DFT results

compound & symmetry & functional & result \\
\hline
Ba$_{3}$Zn$_{7}$O$_{10}$ & No. 36 & DFT (r2SCAN) & magnetic moment per atom 0.00 Bohr magnetons per atom \\
MgIn2Se2I2 & R-3m & r2SCAN+rVV10 & crystallographic density D$_{x}$ 5.00 g cm⁻³; energy relative to competing phases 8 meV per atom; atomization energy per atom 3.09 eV atom⁻¹ \\